First-principles data

MACE-MPA-0 (machine-learned potential) predicts that GaAl4As4Sb [Imm2] has a Debye temperature from elastic constants of 320.0 K. GGA-PBEsol gives MnWP2 [P63/mmc] a Debye temperature from elastic constants of 530.5 K. PET-OMat-S (machine-learned potential) predicts that ScTi2VO6 [R3] (R3 order with 88% unlike pairs) has a Debye temperature from elastic constants of 603.5 K. r²SCAN predicts that BiAsTe [Pnma] has a Debye temperature from elastic constants of 164.8 K. r²SCAN predicts that Na$_{3}$Sr$_{3}$Sb$_{2}$Bi [P$\bar{6}$2m] has a Debye temperature from elastic constants of 236.2 K. GGA-PBEsol predicts that CuPd$_{4}$Se [C2/m] has a Debye temperature from elastic constants of 253.3 K. GGA-PBEsol predicts that In$_{2}$WO$_{6}$ [I$\bar{4}$2m] has a Debye temperature from elastic constants of 362.3 K. GGA-PBEsol gives Pb$_{3}$Te$_{2}$Br$_{2}$ [C2/m] a Debye temperature from elastic constants of 112.9 K. r²SCAN gives Ta$_{5}$Mn$_{2}$ [C2/m] a Debye temperature from elastic constants of 315.6 K. r²SCAN gives LaBiCu$_{2}$O$_{4}$ [P$\bar{3}$m1] a Debye temperature from elastic constants of 247.1 K. GGA-PBEsol gives Na$_{3}$BrI$_{2}$ [Imm2] a Debye temperature from elastic constants of 70.12 K. r²SCAN gives TiW$_{5}$ [C2/m] a Debye temperature from elastic constants of 361.6 K.